Rh5B4 [P6_3/mmc, #194] (DFT-r2SCAN optimised crystal structure) was studied in r²SCAN + spin-orbit coupling + Boltzmann transport with a constant mean free path (remark: the same calculation in r2SCAN missed its lab check; a component's sign depends on the scattering that is assumed), where its low-field ordinary Hall constant at 295 K for a field applied along the a direction (positive if hole-like) equals 3.48 ×10⁻¹⁰ m³/C, its ordinary Hall resistivity per unit field ρ_H/B at 295 K for weak B along c (negative for electron-like conduction) equals 0.849 ×10⁻¹⁰ m³/C and its directionally averaged low-field Hall coefficient R_0 at T = 295 K equals 2.60 ×10⁻¹⁰ m³/C.
CF4 on a chlorinated rutile TiO2(110) slab with 2.6 terminal and 2.6 bridging Cl per square nanometre (undissociated, 0.87 molecules/nm²) was studied in HSE06-D3//r²SCAN+rVV10 (remark: not checked against measurements; depends on the slab's thickness), where its electronic adsorption energy ΔE_ads, exothermic negative equals -0.33 eV.
The ligand transfer F* + BCl3 → Cl* + BFCl2, which hands Cl to the added Al atom (originally bonded to 5 F; already with 2 Cl in place of as many F) on α-AlF3(01-12) with one added AlF3 unit (1.92 nm² cell) was studied in RPBE//r²SCAN+rVV10 (remark: not checked against measurements), where its binding energy of the reactant on the surface before reaction (negative if bound) equals 0.17 eV.
gaseous CoOI (name: iodooxocobalt) was studied in binary-encounter-Bethe (BEB) theory on Hartree-Fock orbitals with an ωB97M-V threshold (remark: not checked against measurements; its ionization threshold is unsure; Hartree-Fock's electronic state may differ from DFT's), where its 10 eV total electron ionisation (EI) cross-section equals 0.106 Å², its 12 eV total electron ionisation (EI) cross-section equals 0.946 Å², its 15 eV total electron ionisation (EI) cross-section equals 2.46 Å², its 20 eV total electron ionisation (EI) cross-section equals 4.58 Å², its 30 eV total electron ionisation (EI) cross-section equals 7.14 Å² and its 50 eV total electron ionisation (EI) cross-section equals 8.93 Å².